HfO2:Si (6.25 cat%) in the monoclinic P21/c phase, ε_xx = ε_yy = -1% referred to the polar phase's (111) plane, this phase's own lowest-energy orientation, one SQS realization, Hf30Si2O64 by r2SCAN+rVV10 (remark: not checked against measurements; the monoclinic phase is strongly distorted) -> smallest of the three pseudocubic lattice parameters 5.003 Å, middle pseudocubic lattice parameter 5.138 Å, longest edge of the pseudocubic cell 5.364 Å
InGaZnO4 with an amorphous structure, Ga atom (bonded to 4 O; 3.44 Å from the defect) at interstitial H (charge -1; as a hydroxyl; nearest metals Zn at 2.5 Å, Zn at 2.6 Å, In at 2.6 Å, In at 2.8 Å and Ga at 2.9 Å) by r2SCAN (remark: not checked against measurements; a learned potential made the glass; metals trap two of the electrons, and in HSE06 such forms are almost never as stable as charge +1; includes a lasting rearrangement of the glass; without the cell's charged background, about 0.2 eV higher per unit of positive charge; with the core hole its sign may differ) -> initial-state Ga 1s core-level binding energy shift relative to the Ga average in the defect-free film 0.04 eV, initial-state chemical shift of the Ga 1s XPS binding energy from the same atom's defect-free value -0.12 eV
Rh (space group Fm-3m), free-standing 1.76 nm thick (111) film, 8 atomic layers, with 8 H atoms/nm² adsorbed in an ordered layer on the top face, 300 K, current along [10-1] by PBEsol on rescaled r2SCAN geometries (remark: not checked against measurements; functionals differ widely on its moments; for the clean film: the relaxation wasn't fully converged) -> fraction of the adsorbate-free film's ballistic conductance along the same lattice direction 0.934
the gas-phase reaction CoCp(CO)2 + Si(CH3)(OSiH3)3 → Co(CH3)(CO)2 + Si(OSiH3)3(cyclo[CHCHCHCHCH]), second reactant: a molecular model of a methyl; surface modeled: a low-k organosilicate by ωB97X-D3(BJ) -> entropy of activation at 298 K and 1 bar relative to the separated reactants on the triplet path -200.7 J/(mol K), ΔZPVE from separated reactants to the transition state on the triplet PES -5.2 kJ mol⁻¹
hexagonal molybdenum phosphide (space group P-6m2), freestanding 1.11-nm-thick (0001)-oriented thin film, 7 atomic layers thick, Mo-terminated top and bottom, top side covered with 5.5 ordered H adatoms per nm², current in the [11-20] direction at 300 K by PBEsol + non-self-consistent spin-orbit coupling on rescaled r2SCAN geometries (remark: not checked against measurements) -> width-normalized ballistic conductance 8.49 G₀/nm, area-normalized ballistic conductance 0.595 ×10¹⁵ S/m², ballistic conductance per area normalized to the bulk value 0.949, fraction of bulk conductivity at the same constant scattering time 0.413, fraction of the adsorbate-free film's ballistic conductance along the same lattice direction 0.884
Cl impurity at the Σ5 (310)[001] symmetric tilt grain boundary in face-centered cubic Ir, substitutional at the most compressed Ir site, one solute per 0.94 nm² by r2SCAN (remark: this method missed its lab check) -> solute segregation energy, referenced to a substitutional site in bulk Ir (negative values favour segregation) 0.04 eV
La-doped wurtzite Al0.75Sc0.25N with La on 16.7% of cation sites, (0001) thin film under 0% biaxial strain, one quasirandom Al28Sc12La8N48 supercell, monodomain state by PBEsol (remark: not checked against measurements) -> C11 210 GPa, C12 127 GPa, C13 114 GPa, C33 195 GPa, C44 61 GPa
orthorhombic Pca2_1 ZrO2 with Y and Sc on 3.12% and 3.12% of the cation sites and compensating V_O on 1.56% of the O sites, stress-free, single Zr30YScO63 special quasirandom structure, lowest-barrier path found without constraints for polarization reversal in 32 formula units by r2SCAN (remark: not checked against measurements) -> activation barrier for ferroelectric switching 28.2 meV per formula unit
CCH2CH2C(ads) on Ru(0001) by rev-vdW-DF2 -> nearest-neighbour C_ads–Ru_surf distance 2.01 Å, d_max(C-C) within the adsorbate 1.57 Å, d(C–H) in the adsorbate 1.10 Å
a-SiO2 (4.1 OH/nm²), reaction O-H* + HfCp(NMe2)3 → O-Hf(C5H5)(NMe2)2* + HNMe2 (HfCp(NMe2)3 = (cyclopentadienyl)tris(dimethylamido)hafnium) at a full inhibitor layer of trimethoxy(phenyl)silane (bound by SiPh(OMe)3 + H* → SiC8H11O2* + CH4O; 2.1 per nm²), less one molecule per cell,, A = 1.45 nm² per cell by r2SCAN+rVV10 (remark: one patch of a glass that a learned potential made; the reference layer relaxed to a lower form; the slab has a lower form) -> TS bond length of the reacting H–N pair 1.37 Å, TS bond length of the reacting Hf–O pair 3.49 Å, TS bond length of the reacting O–H pair 1.16 Å, TS bond length of the reacting Hf–N pair 2.16 Å
clean Si(001)-2×1, band of the Si-H stretch of SiH bonded to three Si (one mode per cell) at the reacting site after the step GeH4(g) → GeH3* + H* (at the two atoms of one dimer (bare Si and bare Si)), 2.4 nm² cell by r2SCAN+rVV10 (remark: the product may have lower forms) -> harmonic frequency 2161 1/cm, Morse-estimated fundamental ν_01 2080 1/cm, harmonic frequency of the deuterated isotopologue (D replacing H) 1554 1/cm
a-HfO2 (6.7 OH/nm²), surface Hf atom (bonded to 6 O, and to F of the adsorbate; 3.1 Å below the adsorbate-free surface's top heavy atom) beside intact adsorbed MoF6, adsorbed at an areal density of 0.84/nm² by r2SCAN ΔSCF on r2SCAN+rVV10 geometries (remark: its lab check passed, but had no case like this; one small patch, and a learned potential made the glass; partly dissociated, with a bond stretched by over 18%; its calibration, in a metal, may not carry over; a bond of the surface opens; less sure for a transition metal in a compound) -> Hf 4f7/2 binding energy (referenced to the vacuum level of the adsorbate-free surface, calibrated to one measured line) 21.24 eV
N vacancy near the Si3N4/polar-Al0.25Ga0.75N interfaces, Al0.25Ga0.75N(000-1)/a-Si3N4, N face, interface 2, 5.3 Å into a-Si3N4, site coordinated by 3 Si, Fermi energy at the Al0.25Ga0.75N valence-band edge, vs. N2 molecules by r2SCAN (remark: one site in one model; includes a wider rearrangement of the stack; not converged with the cell's size; not checked against measurements) -> E_f (q = +3) -3.52 eV
fluorinated wurtzite ZnO(10-10), with 11.9 F per nm², band of the Zn-F stretch of F bonded to two Zn (mixed with the antisymmetric Zn-F stretch of F bonded to two Zn; antisymmetric Zn-F stretch of F bonded to three Zn; one mode per cell), in-plane cell area of 1.3 nm² by PBEsol (remark: not checked against measurements; rough, from few k-points) -> I_IR per cell (in-plane, x + y) 0.0 km/mol
Zn⁺ production in the gas phase through e⁻ + ZnCl → Zn⁺ + Cl + 2e⁻ by ωB97M-V//ωB97X-D3(BJ) (remark: not checked against measurements) -> 0 K thermochemical threshold energy 11.55 eV
Ga2O3 with an amorphous structure, O atom (bonded to 3 Ga; 3.83 Å from the defect) at interstitial H (charge -1; as H on metal; nearest metals Ga at 1.6 Å, Ga at 2.0 Å, Ga at 2.7 Å, Ga at 2.8 Å and Ga at 3.2 Å) by r2SCAN (remark: not checked against measurements; a learned potential made the glass; usually not the lowest form at this charge; without the cell's charged background, about 0.2 eV higher per unit of positive charge; with the core hole its sign may differ) -> initial-state O 1s core-level binding energy shift relative to the O average in the defect-free film 0.16 eV, initial-state chemical shift of the O 1s XPS binding energy from the same atom's defect-free value -0.15 eV